Computed values

A substitutional silicon impurity at the aluminum site (SiAl) (11-fold site) in CrPt2Al4 in C2/m, No. 12 (sublattice concentration 1/24) was studied in DFT-PBEsol, where its substitution energy equals 0.70 eV. A substitutional gold impurity at the copper site (AuCu) in Rb2NaCuF6 in Fm-3m, No. 225 (sublattice concentration 1/4) was studied in DFT-PBEsol, where its substitution energy equals 2.50 eV. Within DFT-HSE06, a substitutional scandium impurity at the yttrium site (ScY) in La5Y3Sb8 in R-3m, No. 166 (sublattice concentration 1/6) (remark: doubtful: it includes the strain energy of another functional's geometry) is found to have a substitution energy of 0.80 eV. Within DFT-HSE06, a substitutional yttrium impurity at the lanthanum site (YLa) in CaLa2Pd3 in P4/mmm, No. 123 (sublattice concentration 1/8) is found to have a substitution energy of -0.24 eV. Within DFT-HSE06, a substitutional tantalum impurity at the niobium site (TaNb) in Y2NbIr3 in P6_3/mmc, No. 194 (sublattice concentration 1/6) is found to have a substitution energy of -0.26 eV. Within rVV10, a substitutional bismuth impurity at the tellurium site (BiTe) (site 2 of 4) in HfTiSe2Te2 in P3m1, No. 156 (sublattice concentration 1/12) is found to have a substitution energy of 1.17 eV. A substitutional bismuth impurity at the selenium site (BiSe) (site 2 of 2) in Cu2Al2Se3Te in C2, No. 5 (sublattice concentration 1/12) was studied in DFT-HSE06, where its substitution energy equals 2.86 eV. Within DFT-HSE06, a substitutional cobalt impurity at the iridium site (CoIr) in Sr2CaIr in Pnma, No. 62 (sublattice concentration 1/8) is found to have a substitution energy of 2.69 eV. Within DFT-HSE06, a substitutional nitrogen impurity at the oxygen site (NO) (site 2 of 3) in BaSrRhO3 in C2/m, No. 12 (sublattice concentration 1/18) (remark: doubtful: it includes the strain energy of another functional's geometry) is found to have a substitution energy of 4.50 eV. A substitutional silicon impurity at the aluminum site (SiAl) (next to 6 Al, 4 Cu and 4 Rh) in RhCu2Al3 in P4/mmm, No. 123 (sublattice concentration 1/12) was studied in vdW-DF-cx (remark: doubtful: it includes the strain energy of another functional's geometry), where its substitution energy equals 0.86 eV. Within MACE-MPA-0 (machine-learned potential), a substitutional titanium impurity at the hafnium site (TiHf) (site 1 of 2) in CaHf4S8 in R-3m, No. 166 (sublattice concentration 1/8) is found to have a substitution energy of 0.53 eV. Within DFT-HSE06, a substitutional gold impurity at the copper site (AuCu) in Ir4Cu in I4/m, No. 87 (sublattice concentration 1/8) (remark: doubtful: it includes the strain energy of another functional's geometry) is found to have a substitution energy of 1.14 eV. A substitutional iron impurity at the copper site (FeCu) (next to 3 Ag and 9 Cu) in Ag3Cu2 in R-3m, No. 166 (sublattice concentration 1/16) was studied in BEEF-vdW (remark: doubtful: it includes the strain energy of another functional's geometry), where its substitution energy equals 0.78 eV. A substitutional arsenic impurity at the silicon site (AsSi) in TiRuSi in Pnma, No. 62 (sublattice concentration 1/8) was studied in SevenNet-0 (machine-learned potential), where its substitution energy equals 0.33 eV. Within DFT-HSE06, Mo substituting for Ti in TiTa5 in P21/m (1 in 4) is found to have a substitution energy of -0.68 eV. A substitutional niobium impurity at the calcium site (NbCa) in CaHf3N4 in P6_3/mmc, No. 194 (sublattice concentration 1/6) was studied in PET-MAD-S 1.6 (machine-learned potential), where its substitution energy equals 1.69 eV.